First-principles data

antifluorite Mg2Ge [Fm-3m, No. 225]; B3LYP; theoretical band gap: 1.23 eV [experiment: band gap 0.57 eV (0 K, indirect)]
DyAu2Si2 [I4/mmm, No. 139]; DFT-r2SCAN; modulus of rigidity (G): 49 GPa; Young modulus: 131 GPa
MgRuSn2 [Cmcm]; r²SCAN+rVV10; volume per atom: 19.6 Å^3/atom
Pr3Th5As8 [R-3m, No. 166], interstitial C atom; r²SCAN+rVV10 (remark: sensitive to the k-mesh); E_b of one added C atom: -1.77 eV
C6N4 [P21/c, No. 14]; DD-RSH-CAM; theoretical E_g^dir − E_g (DD-RSH-CAM): 0.05 eV
(110) SrMg2Ga2N4 surface [P4/m, No. 83]; DFT-r2SCAN; surface energy per unit area: 1.26 J/m^2
BaLaCuS3 [Pnma]; DFT-HSE06; theoretical direct gap E_g^dir: 1.92 eV
Cu2HgSiS4 [Pmn21], neutral S vacancy; DFT-HSE06; change in net magnetic moment per vacancy: 0.00 μB
Fe4Ni5 [I4/mmm, No. 139]; DFT-r2SCAN; volume per atom: 11.2 Å^3/atom
SmCuS2 [P21/c, No. 14]; DFT-HSE06 (remark: 4f levels left out); theoretical band gap: 2.10 eV
CdIr2O6 [P-31m, No. 162]; DFT-r2SCAN (remark: the magnetic order is undecided); maximum local magnetic moment: 0.69 μB; saturation magnetisation μ_0M_s: 0.00 T
PuSi2 [P6/mmm], (10-11) surface; DFT-r2SCAN (remark: on (10−11), next to Pu and Si); adsorption energy ΔE_ads of H2 dissociated into neighboring fragments, calculated with r2SCAN: -0.24 eV
GaSiSb [P-3m1]; r²SCAN+rVV10; bulk modulus B_0: 65 GPa
(001) monoclinic double perovskite Sr2ScNbO6 surface; HSE06, as a correction to r²SCAN (remark: from the mean of two faces 1.9 eV apart; about 1.5 eV more on a face of like energy); electron affinity χ calculated with HSE06: 1.27 eV; ionisation energy (IE) of the most stable crystal face calculated with HSE06: 5.90 eV
(11-22) Lu5Ga3 surface [P63/mcm, No. 193]; DFT-r2SCAN; workfunction: 3.31 eV
CrSCl [Pmmn, No. 59]; r²SCAN+rVV10; theoretical band gap: 1.00 eV
(011) Er7Ni2Te2 surface [Imm2, No. 44], no spin; r²SCAN+rVV10; surface energy per unit area: 0.97 J/m^2
(021) W15MnB16 surface [C2, No. 5]; DFT-r2SCAN; surface energy per unit area: 3.33 J/m^2
Ho5Sb3 [P63/mcm, No. 193]; DFT-r2SCAN; area fraction of {0001} facets in the Wulff shape: 1.4 %
(010) AgSn2As3 surface [Cc, No. 9]; RPBE (remark: relaxed again to a volume 9% larger than its try's); hydrogen adsorption energy calculated with the RPBE functional: -0.13 eV
orthorhombic MgSiN2, face: (3 2 0); a search for surface states (r²SCAN); theoretical energy range of the band gap covered by surface states: 3.93 eV; theoretical band gap narrowing due to occupied surface states: 1.59 eV; theoretical energy depth to which empty surface states extend into the bandgap: 2.33 eV
(110) Nb5W4 surface [I4/mmm, No. 139]; DFT-r2SCAN; workfunction: 4.63 eV
(321) Sm3Au3Bi4 surface [I-43d, No. 220]; r²SCAN+rVV10 (remark: may be polar); surface energy per unit area: 1.09 J/m^2
TiTa2W2Cu2 [I4/mmm, No. 139]; DFT-r2SCAN; volume per atom: 15.5 Å^3/atom